Simulation summary

At the r²SCAN level, a monoclinic AcHO2(100) slab in No. 4 (t_film = 4.2 Å) shows a γ_surf of 0.55 J/m2.